First-principles data

We ran DD-RSH-CAM on aluminum-site cadmium in gallium aluminum phosphide GaAl3P4 [P-43m, no. 215] (ordered phase of the alloy) (remark: not converged with the cell's size; this method missed its lab check) and found that its E(-1/0) - E_VBM is 0.33 eV and its E_CBM - E(-1/0) is 2.13 eV.

We ran HSE06 on an O atom (bonded to 1 Si at 1.70 Å and 2 Al at 1.78 to 1.86 Å; 4.0 Å from the defect's centre; 0.6 Å into the amorphous Al2O3 from the interface) at an O vacancy with added 2 H (charge +4; 2.4 Å into the amorphous Al2O3 from the interface) in a stack of amorphous Al2O3 film on amorphous SiO2 (remark: one small model of the interface; includes a wider rearrangement of the stack; an unsure alignment; atoms move off their sites; the passivant doesn't stay bonded at the defect) and found that its net charge on O from ground-state IAO population analysis is -0.89 e.

When the reaction SiH2Cl* → SiH2* + Cl* (decomposition of an adsorbed fragment; the group's Cl moves to a surface Ge atom that is three or more bonds from its site, and its Si atom bonds to a surface Ge atom that is two bonds from its site) at the two atoms of one dimer (Ge-SiH2Cl and Ge-Cl) on otherwise clean Ge(001)-2×1 with in-plane strain ε∥ = +1.5% (surface cell area 2.64 nm²) is calculated with HSE06-D3(BJ)//r²SCAN+rVV10 (remark: not checked against measurements), the energy of reaction to the product, lowest-energy site found is 0.07 eV.

When the reaction O-H* + Sn(NEtMe)4 → O-Sn(NEtMe)3* + HNEtMe (first ligand exchange) on hydroxylated rutile SnO2(110) (4.7 terminal OH nm⁻², 4.7 bridging OH nm⁻²) (surface cell area 1.29 nm²) is calculated with RPBE//r²SCAN+rVV10 (remark: r2SCAN+rVV10 missed its lab check on barriers; a barrierless path may exist; a lower path may exist; other bonds change too; sensitive to the slab's thickness), the ΔE‡_overall, largest rise from any state to a subsequent one, desorption step included is 0.82 eV.

We ran LAK ΔSCF on r²SCAN geometries on a Zn atom (with a share of the trapped electrons; neighbours O at 2.03, 2.03 and 2.10 Å; nearest metal Ga at 2.49 Å; 1.74 Å from the defect) at an O vacancy holding one H (charge -1; as H on metal; the missing O was bonded to 1 Ga and 2 Zn; nearest metals Ga at 1.6 Å, Zn at 1.7 Å, Zn at 2.3 Å, Zn at 3.1 Å and Zn at 3.2 Å) in amorphous 1:1:4 indium-gallium-zinc oxide (remark: not checked against measurements; a learned potential made the glass; metals trap two of the electrons, and in HSE06 such forms are almost never as stable as charge +1; without the cell's charged background, about 0.2 eV higher per unit of positive charge) and found that its Zn 2p core-level shift (CLS) from the mean Zn binding energy in the pristine film is -0.04 eV.

When an O vacancy at the 180° domain wall on (110) in tetragonal PbTiO3 (a and b fixed to the SrTiO3 lattice, q = +2, defect site (0.5, 0.5, 0) in the paraelectric reference cell, 91 Å² of wall per defect) is calculated with HSE06 on r²SCAN+rVV10 geometries (remark: not checked against measurements; may not be converged with the cell's length), the clean-wall barrier for an equal wall area is 0.432 eV.

When the recoil ejection of W from the surface of clean W(110) surface after addition of 4.7 F/nm² (0 K, 0.85 nm² cell, one trajectory: W kicked outward along the normal with 11.67 eV, 10 W-W and 1 W-F bonds to the surface, 1.59 Å below the topmost atom) is calculated with r²SCAN molecular dynamics, the restoring force on W at 157.01 fs is 0.97 eV/Å, the restoring force on W at 199.51 fs is 0.73 eV/Å and the restoring force on W at 245.27 fs is 0.32 eV/Å.

We ran transition-state theory on HSE06-D3(BJ)//r²SCAN+rVV10 with a ωB97M-V cluster correction on the etch step (*Si)2(*SiBr)SiBr + NH3(g) → (*Si)2(*SiBr)Si(NH2) + HBr(g) (NH3 replacing Br) on Si(100)-(2×1), with one Br on each dimer atom (1.18 nm² cell) (remark: r2SCAN+rVV10 missed its lab check on barriers) and found that its log base 10 of the number of barrier crossings per second per open site from the gas at 25 °C and 1 Torr is -4.7, its log base 10 of the number of barrier crossings per second per open site from the gas at 250 °C and 1 Torr is -1.7, its log base 10 of the number of barrier crossings per second per open site from the gas at 600 °C and 1 Torr is 0.1, its log10 k (k in s⁻¹, reaction from the adsorbed state, 25 °C) is 1.3 and its log10 k (k in s⁻¹, reaction from the adsorbed state, 250 °C) is 5.1.

When interstitial I in Ni [Fm-3m] (ferromagnetic, another low site, I takes a site of Ni and pushes that atom out, I next to 13 Ni, host Ni displaced off the lattice sites, 0.00 Å from the nearest ideal Ni site) is calculated with RPBE, the energy quantum of the softest of the three localised iodine vibrations with the host held fixed is 13 meV, the energy quantum of the second-highest of the three localised iodine vibrations with the host held fixed is 14 meV and the vibrational quantum hν of I in a rigid host (stiffest of three modes) is 14 meV.

We ran HSE06-D3(BJ)//r²SCAN+rVV10 on the ligand transfer F* + WCl6 → Cl* + WFCl5, which hands Cl to a top Hf atom (originally bonded to 6 F) on (100) HfF4 (surface unit cell of 1.52 nm²) (remark: not checked against measurements) and found that its ΔE_min of the bound states found relative to the separated reactants is -1.02 eV and its E(separated products) − E(most strongly bound state found) is 1.04 eV.

When an O atom (bonded to 3 Ga; 3.24 Å from the defect) at an O vacancy (charge 0; the missing O was bonded to 1 In and 2 Ga; nearest metals Ga at 1.5 Å, In at 1.8 Å, Ga at 2.3 Å, Ga at 3.2 Å and Ga at 3.4 Å) in amorphous In-Ga oxide (In:Ga = 1:5) is calculated with r2SCAN (remark: not checked against measurements; a learned potential made the glass; with the core hole its sign may differ), the initial-state contribution to the O 1s binding energy shift from the average over O atoms in the defect-free film is -0.04 eV and the O 1s binding energy shift in the initial-state approximation, relative to the same atom without the defect is 0.00 eV.

When a surface Ta atom (bonded to 5 N, and to 2 N of the adsorbate; 0.5 Å below the adsorbate-free surface's top heavy atom) beside intact adsorbed N2 on distorted form of the adsorbate-free c-TaN(100) surface (adsorbate coverage of 0.65 per nm²) is calculated with RPBE ΔSCF on r²SCAN+rVV10 geometries (remark: its lab check passed, but had no case like this; the thin slab distorts; the surface is metastable, as it has a lower form; the slab is probably too thin, so it may be 0.4 eV off), the ΔE_B(Ta 4f7/2) relative to the substrate line is -0.07 eV.

We ran DD-RSH-CAM on Ir on Mg's site in MgZnSe2 [P-4m2] (an ordered alloy) (remark: spin-orbit coupling matters here, and is left out; less sure for a partly filled d or f shell) and found that its E(+1/+2) - E_VBM is 0.58 eV, its E_CBM - E(+1/+2) is 3.18 eV, its E(0/+1) - E_VBM is 1.16 eV, its E_CBM - E(0/+1) is 2.59 eV, its E(-1/0) - E_VBM is 3.04 eV and its E_CBM - E(-1/0) is 0.71 eV.

When a hydroxyl's O at interstitial H (charge +1) in amorphous 1:3:6 indium-gallium-zinc oxide is calculated with r²SCAN with a full core hole (remark: such values missed their lab check; a learned potential made the glass; some sites aren't minima in HSE06; some sites include a lasting rearrangement of the glass), the standard deviation (1σ) of the O K-edge absorption centroid shift over 31 sites is 0.22 eV, the 7-site average of the K-edge NEXAFS centroid shift for O bonded to 1 Ga and 1 Zn, with respect to the same atom in the defect-free cell is 0.93 eV, the 3-site average of the K-edge NEXAFS centroid shift for O bonded to 1 Ga and 2 Zn, with respect to the same atom in the defect-free cell is 0.71 eV, the 3-site average of the K-edge NEXAFS centroid shift for O bonded to 1 In and 1 Zn, with respect to the same atom in the defect-free cell is 0.92 eV, the 6-site average of the K-edge NEXAFS centroid shift for O bonded to 1 In and 2 Zn, with respect to the same atom in the defect-free cell is 1.00 eV and the O K-edge XAS centroid shift versus the same atom in the defect-free cell, averaged over 8 sites with 3 Zn neighbours is 0.89 eV.

When interstitial Fe in TaSi2 [P6222] is calculated with RPBE on r²SCAN geometries (remark: not checked against measurements), the dissolution energy of Fe, referenced to bulk Fe is 1.50 eV.

We ran harmonic transition-state theory on rev-vdW-DF2 on the reaction CH3OH* → CH3* + OH* on Rh(211) precovered with 9.4 CO per nm² (1.07 nm² cell) (remark: this method missed its lab check on clean surfaces' barriers) and found that its log10(k_1/s⁻¹), forward step, T = 200 °C is -7.4, its log10(k_1/s⁻¹), forward step, T = 300 °C is -3.9, its log10(k_1/s⁻¹), forward step, T = 400 °C is -1.4 and its log10 γ (reaction probability per gas-phase collision with the surface, no blocking by the layer, 300 °C) is -14.7.

We ran optB88-vdW//rev-vdW-DF2 on IrCp(CO)2 adsorbed on Ir(211) precovered with 7.7 NH per nm² (1.82 nm² surface supercell) (remark: the same calculation in rev-vdW-DF2 missed its lab check on clean surfaces) and found that its E_ads (negative if bound) is -2.74 eV.

When aluminum-site platinum in sapphire (Al2O3) (charge -2, spin 1/2, about C1 symmetry, nucleus: O with 3 Al at 1.79 to 1.88 Å and 1 Pt at 2.12 Å, 2.12 Å from the atom with the most spin) is calculated with HSE06 (remark: this charge is never the stable one), the spin-up minus spin-down p occupation in the atom's PAW sphere is 0.067 electrons.

We ran r²SCAN + T-matrix and Boltzmann transport on zinc-site gallium in zinc telluride ZnTe (charge state +1, free-carrier scattering neglected, defect concentration 1 × 10²⁰ cm⁻³) (remark: this method missed its lab check on dopants that give free carriers; the defect's scattering is probably a little low) and found that its κ_ph at 300 K for a 20 nm phonon-boundary scattering length is 2.92 W m⁻¹ K⁻¹, its κ_ph at 300 K for a 100 nm phonon-boundary scattering length is 6.27 W m⁻¹ K⁻¹ and its κ_ph at 300 K for a 1000 nm phonon-boundary scattering length is 12.3 W m⁻¹ K⁻¹.

When N on O's site near the interface of amorphous Al2O3 on amorphous InGaZnO4 (0.6 Å into the amorphous InGaZnO4 from interface 2) is calculated with HSE06 (remark: one site in one model; a metastable level; the glass itself may hold the carrier; includes a wider rearrangement of the stack; an unsure charge correction; its depth differs with its charge; this method missed its lab check), the E(+5/+4) − E_V, with E_V of amorphous InGaZnO4 is 1.95 eV and the E(+4/+3) − E_V, with E_V of amorphous InGaZnO4 is 2.55 eV.

We ran r2SCAN on the substitutional Co-Co pair on Cu sites in Cu [Fm-3m, no. 225] (supercell of 108 sites, pair 4.38 Å apart on sites 4.37 Å apart with 2 host neighbours in common, moments aligned parallel) (remark: this method missed its lab check on indium's pairs in Cu and Ag; a lower filling of the d orbitals may be missing) and found that its binding energy E_b (positive values indicate an attractive interaction) is -0.005 eV.

When the band of the antisymmetric C-H stretch of CH3 bonded to N (the lower in wavenumber of 2 such; 6 modes per cell) at the reacting site after the step Hf-O-H* + Hf(NMe2)4 → Hf-O-Hf(NMe2)3* + HNMe2 (earlier: HfCl4 binds at O-H and loses Cl as HCl, then H2O replaces the grafted group's Cl with OH, releasing HCl (three times)) on α-cristobalite SiO2(101) with 4.9 single silanols per nm² (1.6 nm² cell) is calculated with r²SCAN+rVV10 (remark: such values missed their lab check in r2SCAN+rVV10; the product may have lower forms), the intensity-weighted band center in the harmonic approximation is 2978 cm^-1, the ν_anh (Morse estimate) is 2848 cm^-1 and the harmonic vibrational frequency upon H-to-D isotopic substitution is 2205 cm^-1.

We ran HISS on Sn replacing In, plus added H, near the interface of an amorphous HfO2 layer on amorphous In3GaZn2O8 (depth in a-In3GaZn2O8 = 1.5 Å, relative to interface 1) (remark: one site in one model; its depth differs with its charge; not checked against measurements) and found that its E_b(H) at constant q = +1 (vs. free H atom, E_b > 0 means bound) is 2.50 eV and its energy released on binding a free H atom, with the Fermi level at the conduction-band minimum of amorphous In3GaZn2O8 is 2.90 eV.

When the aqueous species V(NH2OH)(H2O)5³⁺ (octahedral, triplet, ligand bound by 1 O on N, protonated at amine N; ligand, in any protonation state: hydroxylamine) is calculated with B3LYP-D4/C-PCM with no outer waters, the O–H bond length of the H with the most positive partial charge is 0.973 angstrom, the E_ZPE is 444.7 kJ/mol and the CN_V is 6.

When germanium Ge-Ge bond oxidation (aqueous, oxidizer H2O2, cluster model GeH2(GeH3)-GeH3) (no supplementary explicit waters, 1 mol·L⁻¹ etchant, one-step oxidation pathway) is calculated with ωB97M-V/SMD//B3LYP-D4 (remark: this method missed its lab check), the electronic energy of the pre-reaction complex with respect to the separated reactants is -15.2 kJ/mol and the ΔE_elec of the product complex vs. separated reactants is -371.7 kJ/mol.

We ran r²SCAN ΔSCF on r²SCAN+rVV10 geometries on an O atom (bonded to S, and to Ti of the surface) of intact adsorbed SOCl2 on bare TiN(100) (coverage 0.86 per nm²) (remark: its lab check passed, but had no case like this; partly dissociated, with a bond stretched by over 18%; at best metastable, as a reacted form is lower) and found that its O 1s binding energy (referenced to the Fermi level, calibrated to one measured line) is 531.22 eV.

We ran RPBE on r²SCAN geometries on cadmium diffusing by the vacancy mechanism in tungsten carbide W2C [P-31m, no. 162] (on the W sublattice, in a pair with one W vacancy) (remark: the same calculation in r2SCAN missed its lab check) and found that its extrinsic diffusion activation energy (fixed vacancy concentration) is 2.86 eV.

When the reaction Na-O + H2 → Na-H + H-O of one molecule with one Na-O bond in glassy Na2Si2O5 (at a representative 2.23 Å Na–O bond, with the attacked Na coordinated by 5 O, and the leaving O by 1 Si and 3 Na at 97°, 97° and 134° to that bond) is calculated with r²SCAN+rVV10 (remark: this method missed its lab check on reaction energies; a learned potential made the glass; other bonds change too; the search is unsure in glasses with a metal; the attacked bond doesn't fully break), the G(products) − G(reactants) at 25 °C with each gas at 1 bar is 2.08 eV, the G(products) − G(reactants) at 400 °C with each gas at 1 bar is 2.56 eV and the G(products) − G(reactants) at 900 °C with each gas at 1 bar is 3.19 eV.

We ran LDA on zinc- and germanium-codoped wurtzite GaN, with 12.5% and 12.5% of cation sites occupied, respectively (single-domain, fully relaxed Ga36Zn6Ge6N48 supercell, one special quasi-random structure) (remark: the same calculation in r2SCAN+rVV10 missed its lab check) and found that its d33 is 2.7 pm/V, its d31 is -1.5 pm/V, its d15 is -3.5 pm/V and its d33,f piezo coefficient of a clamped thin film (c-axis direction) is 1.96 pm/V.

When C on N's site next to interstitial H in BN [F-43m] (charge -1, spin 1/2, about Cs symmetry, nucleus: B with 1 H at 1.39 Å, 2 N at 1.51 Å and 1 C at 1.52 Å, with the most spin) is calculated with r²SCAN on HSE06 geometries (remark: this charge is never the stable one; in a test radical the isotropic part was over 25% off the all-electron value), the ¹¹B Fermi contact term A_iso is 96.4 MHz and the dipolar hyperfine coupling T of ¹¹B (A∥ = a_iso + 2T) is 37.8 MHz.

We ran r2SCAN on zinc-site aluminum adjacent to zinc-site copper in zinc oxide ZnO (charge +1, Cs symmetry, atom: the defect's Al, with 4 O as neighbours) and found that its Einstein frequency along the stiffest axis (all other atoms fixed) is 509 cm^-1, its Einstein wavenumber along the intermediate principal axis (all other atoms fixed) is 500 cm^-1 and its Einstein wavenumber along the softest principal axis (all other atoms fixed) is 497 cm^-1.

When gaseous NbF5(NHMe2)⁻ (doublet, anion of: (dimethylamine)pentafluoroniobium) is calculated with ωB97X-D3(BJ), the energy of zero-point vibrations is 2.870 eV.